First-principles data

crystal; symmetry; system; method; remark; result
dissociation of SnCl₄(PH₃) into SnCl₃(PH₃) and Cl in the gas phase; -; -; CCSD(T)//ωB97X-D3(BJ); not checked against measurements; 0 K bond dissociation energy 3.50 eV
amorphous SiO₂ with one added W atom; -; q = +1, midgap Fermi level, mean over the most stable site in each supercell; PBEsol on r2SCAN geometries; "not checked against measurements; a learned potential made the glass"; "formation energy in the W-rich limit (bulk W reference) 5.85 eV; E_sol vs. isolated W atom -3.29 eV"
tetragonal barium titanate; -; Na_Ti; r2SCAN with HSE06 band edges; "the perfect host is probably unstable at 0 K; a further charge may be stable"; "highest thermodynamically stable charge state 1 e; lower limit of the stable charge states -3 e"
a-InGaZnO (In:Ga:Zn = 1:1:2); -; "Ga atom (bonded to 4 O; 3.82 Å from the defect) at an O vacancy holding one H (charge -1; as H on metal; the missing O was bonded to 2 In and 2 Zn; nearest metals Zn at 1.7 Å, Zn at 2.0 Å, In at 2.1 Å, In at 2.1 Å and In at 3.1 Å)"; HSE06 on r2SCAN geometries; "such values missed their lab check; a learned potential made the glass; it may ionize in a larger cell; metals trap two of the electrons, and in HSE06 such forms are almost never as stable as charge +1"; ⁷¹Ga quadrupole coupling C_Q (eQV_zz/h) 15.9 MHz
beta-Ga2O3; C2/m; S on O's site next to a vacancy of Ga, on the Ga site with 4 O neighbours at a mean 1.84 Å and the O site with 3 Ga neighbours at a mean 1.87 Å, net spin 0 μB at charge +1 and 1 μB at charge 0; HSE; "one charge is never the lowest (negative U); the same atoms are lower as another defect; it has rearranged away from the named sites"; "mass-weighted lattice relaxation ΔQ between the +1 and 0 charge states 3.96 amu^½ Å; maximum displacement of any atom between the q = +1 and q = 0 geometries 0.53 Å"
amorphous In-Ga oxide (In:Ga = 1:1); -; "O atom (bonded to 3 In and 1 Ga; 3.70 Å from the defect) at an O vacancy (charge 0; the missing O was bonded to 3 In and 1 Ga; nearest metals In at 1.6 Å, In at 2.0 Å, Ga at 2.4 Å, In at 2.4 Å and In at 3.7 Å)"; LAK on r2SCAN geometries; "such values missed their lab check; a learned potential made the glass; the sign means little, as η is near 1"; C_Q(¹⁷O) 2.07 MHz
molybdenum; Im-3m; brittle cleavage along a (100) sheet of Sn solutes occupying Mo lattice sites, Γ_Sn = 2.52 nm⁻² (1 per 4 primitive 2D cells), cell charge q = 0, cleavage between atomic planes spaced by 1.58 Å, pre-cleavage state with Sn in the host; r²SCAN; r2SCAN probably overstates the clean faces' magnetism; "q_Bader(Sn) -0.22 e; d_min(Sn-Mo) 2.801 Å; length increase ΔL perpendicular to the sheet 0.07 Å"
4H-silicon carbide; -; O_C–N_C pair, h and k C sites, moment 0 μB for q = +1 and 1 μB for q = 0, metastable structure for q = +1; DD-r2SCAN; one charge is never the lowest (negative U); "mass-weighted lattice relaxation ΔQ between the +1 and 0 charge states 2.95 amu^½ Å; maximum displacement of any atom between the q = +1 and q = 0 geometries 0.59 Å"
second transition state in the aqueous oxidation of the Si-Si bond of SiH2(NH2)-SiH3 (a cluster model of silicon-rich nitride) by H2O2; -; "3 further explicit waters, etchant at 1 mol/L, multistep oxidation; at this point: Si-O forms and Si-O breaks"; ωB97M-V/SMD//B3LYP-D4; -; "Si-Si WBO (bond to leaving group) 0.98; intrinsic atomic orbital (IAO) charge on the Si center 0.70 e; charge of the departing Si atom in the intrinsic atomic orbital basis 0.47 e; Si-O Wiberg bond order (forming bond) 0.04"
a-InGaZnO (In:Ga:Zn = 2:1:3); -; "Zn atom (bonded to 4 O; 2.80 Å from the defect) at an O vacancy (charge +2; the missing O was bonded to 2 In and 1 Zn; nearest metals In at 2.3 Å, In at 2.5 Å, Zn at 2.8 Å, Ga at 2.9 Å and Ga at 3.0 Å)"; r²SCAN; "such values missed their lab check; a learned potential made the glass; the sign means little, as η is near 1"; "zinc-67 quadrupolar coupling C_Q 35.8 MHz; quadrupole asymmetry parameter η 0.99"
amorphous SiO₂ with a free OH density of 1.4 nm⁻²; -; "etch step (*O)SiF3 + HF(g) + H2O(g) → *OH + H2O(g) + SiF4(g) (HF breaking the last Si-O back bond, with H2O as the proton's relay; once the site has reacted with 2 HF), Si site with initial Si-F bond lengths of 1.56, 1.57 and 1.58 Å and Si-O of 1.59 Å, cleavage of the 1.59 Å bond, 1.45 nm² surface cell"; HSE06-D3(BJ)//r2SCAN+rVV10 with a ωB97M-V cluster correction; "r2SCAN+rVV10 missed its lab check on barriers; one patch of a glass that a learned potential made; one site of one small amorphous model; the surface is metastable, as it has a lower form"; "activation energy from the adsorbed state 0.48 eV; ΔETS vs. isolated reactants -0.72 eV; transition-state energy relative to the adsorbed products 0.38 eV; overall activation barrier including desorption (largest uphill energy difference from any state to a later one) 1.24 eV"
polar Pca2₁ phase of Hf₀.₅Zr₀.₅O₂ with 12.5 cat.% Ti; -; single-domain (111) epitaxial film at -2% in-plane biaxial strain, single Hf₁₄Zr₁₄Ti₄O₆₄ SQS, 1 ∥ long axis, 3 ∥ polarization defined relative to the fluorite phase; GGA-PBEsol; not checked against measurements; "C44 83 GPa; C55 91 GPa; C66 130 GPa"
zircon (ZrSiO₄); -; N_O, charge +2, spin 1/2, about C1 symmetry, nucleus: O with 1 Si at 1.60 Å and 2 Zr at 2.15 to 2.35 Å, 2.5 Å from the atom with the most spin; HSE; a lower, rearranged state exists; "smallest-magnitude principal value of the ¹⁷O hyperfine tensor 2.23 MHz; principal component of A(¹⁷O) with the second-largest magnitude 2.57 MHz; ¹⁷O HFC principal value Aii (greatest in magnitude) -22.4 MHz; core-polarization contribution to the ¹⁷O isotropic hyperfine coupling constant 6.75 MHz"
platinum dialuminide; Fm-3m; CaF2-type, uniaxial tensile stress along [111] superimposed on a fixed hydrostatic pressure of 8 GPa, other stresses relaxed, stress and strain measured from the pressurized state; r²SCAN; -; "volume change at 1% tensile strain 0.3 %; volume change at 2.5% tensile strain 0.6 %; volume change at 5% tensile strain 1.2 %; volume change at 7.5% tensile strain 1.7 %"
initially clean α-Al₂O₃(0001) after substitution of O by 2 F (7.3 nm⁻²); -; recoil ejection of AlF from the surface, 8.921 eV recoil along the outward surface normal applied to AlF as a unit, bridging ligands included, 2 Al-O, 3 Al-F and 1 F-Al surface bonds, Al 1.30 Å beneath the topmost atom, 1.37 nm² supercell, T = 0 K, single MD trajectory, fragment taken as the kicked atoms with any ligands carried along, less any that detached; r2SCAN molecular dynamics; may be off, as the trajectory didn't conserve energy well; "E_kin,n of the outgoing fragment at 8.88 fs 6.96 eV; E_kin,n of the outgoing fragment at 19.06 fs 4.78 eV; E_kin,n of the outgoing fragment at 31.86 fs 3.09 eV; E_kin,n of the outgoing fragment at 47.88 fs 1.88 eV; E_kin,n of the outgoing fragment at 64.65 fs 1.84 eV; E_kin,n of the outgoing fragment at 84.25 fs 1.27 eV"
transition state for the oxidative addition reaction RhH(CO)₃ + PH₃ → RhH₂(PH₂)(CO)₃ in the gas phase; -; singlet reaction channel; ωB97X-D3(BJ); -; "imaginary-mode wavenumber (magnitude) 300 cm⁻¹; Hirshfeld charge of the first reactant fragment 0.09 e"
zinc-blende InP; F-43m; interstitial Ni, charge +1, 1 unpaired electron; HSE; "its small supercell probably lowers the symmetry; from a small supercell, whose images affect the defect strongly"; "distance between Ni and its nearest P neighbour 2.25 Å; Ni–P stretching force constant for the nearest P atom 4.9 eV/Å²; distance between Ni and its 2nd closest neighboring P atom 2.45 Å; k_stretch(Ni–P) for the 2nd closest P atom to Ni 2.1 eV/Å²; separation between nickel and its 3rd closest neighbouring phosphorus atom 2.47 Å; Ni–P stretching force constant for the 3rd nearest P atom 1.6 eV/Å²"
amorphous InGaO_x (In/Ga = 1/2); -; "O atom (bonded to 1 In and 2 Ga; 3.33 Å from the defect) at an O vacancy (charge 0; the missing O was bonded to 2 In and 1 Ga; nearest metals In at 1.8 Å, Ga at 1.8 Å, In at 2.5 Å, Ga at 3.6 Å and Ga at 3.6 Å)"; r²SCAN; "not checked against measurements; a learned potential made the glass; with the core hole its sign may differ"; "O 1s binding energy shift without final-state effects, relative to the O average in the defect-free film -0.85 eV; defect-induced initial-state shift in the O 1s binding energy of the same atom 0.01 eV"
reaction Ni(CH2CHCH2)2* → Ni(CH2CHCH2)* + CH2CHCH2* on Ni-terminated δ-Ni2Si(100) (axes b < a < c) precovered with 13.4 Si per nm²; -; lateral cell area: 1.05 nm²; optB88-vdW//rev-vdW-DF2; "the same calculation in rev-vdW-DF2 missed its lab check on clean surfaces' barriers; the surface itself rearranges; the clean surface was searched harder than the layer; it binds differently on the clean surface"; change in transition-state energy from the clean surface, with both energies relative to the gas -0.13 eV
w-aluminum nitride; -; Nᵢ–Sc_Al pair, net charge +1, S = 1 spin state, roughly Cs-symmetric; r2SCAN on HSE06 geometries; -; "N↑ − N↓ summed over all Al atoms 0.12 electrons; N↑ − N↓ summed over all N atoms 1.82 electrons; N↑ − N↓ summed over all Sc atoms 0.06 electrons"
•Ge≡O3 defect near the GeO₂/Ge(110) interface; -; d_int = 2.0 Å (in a-GeO₂, from interface #2); TASK; "one site in one model; one charge is only metastable; the same calculation in HSE06 missed its lab check"; +1/0 trap level above the germanium valence band edge -0.35 eV
gas-phase reaction MoCl5 + SiH3OH → Mo(OSiH3)Cl4 + HCl; -; "second reactant: a molecular model of a lone silanol, in its smallest model; surface modeled: silica"; PW6B95-D3(BJ)//ωB97X-D3(BJ); not checked against measurements; H(products) − H(reactants) at 298 K -33.8 kJ mol⁻¹
a free-standing (111) film of 6 cation layers cut from polar orthorhombic (Pca21) HfO2; -; polar axis c, with 1 × (OH⁻ added on the positive face and H⁺ added on the negative face), doped with 1 Si for Hf per 45 Å² cell, dopants in the outermost cation layer at the polarization's negative face; LDA on r2SCAN+rVV10 geometries; "not checked against measurements; includes a lasting rearrangement of the host; sensitive to the arrangement of H"; Δ[E_vac(+P face) − E_vac(−P face)] on doping -0.88 eV
zirconium disilicide; Cmcm; vacancy-mediated migration of Pd, substitutional on the Si site, bound to V_Si, lattice parameters c < a < b; PBEsol on r2SCAN geometries; the same calculation in r2SCAN missed its lab check; Q at fixed vacancy concentration 1.71 eV